formula & method & shortest distance across the interface [Å] & interface dipole [eV] \\
\hline
I41/amd YSi2(001) on P4/nmm TmOI(001) & r2SCAN+rVV10 & 3.91 & 0.46 \\